DFT results

We ran r2SCAN meta-GGA on Pt6SnSb (space group P4/mmm) and found that its main component Vzz of the EFG tensor at Sn is -0.92 ×10²¹ V/m², its asymmetry parameter of the electric field gradient at Sn is 0.00, its main component Vzz of the EFG tensor at Sb is 2.13 ×10²¹ V/m², its asymmetry parameter of the electric field gradient at Sb is 0.00, its Sb quadrupolar coupling magnitude is 28.0 MHz and its highest nuclear quadrupole resonance frequency of antimony is 8.39 MHz.
When Y2O2Se (space group P-3m1) is calculated with r2SCAN meta-GGA, the main component Vzz of the EFG tensor at Y is -0.063 ×10²¹ V/m², the asymmetry parameter of the electric field gradient at Y is 0.00, the main component Vzz of the EFG tensor at O is -1.88 ×10²¹ V/m², the asymmetry parameter of the electric field gradient at O is 0.00, the O quadrupolar coupling magnitude is 1.17 MHz and the highest nuclear quadrupole resonance frequency of oxygen is 0.350 MHz.